Calculated properties

1. cubic MgLuScIn (space group #216): r²SCAN+rVV10 density of states within about 0.2 eV of the Fermi energy 0.681 states/eV per atom, average vF 3.485 10⁵ m/s
2. orthorhombic Ti2TaC3 (space group #71): HSE density of states within about 0.2 eV of the Fermi energy 0.202 states/eV per atom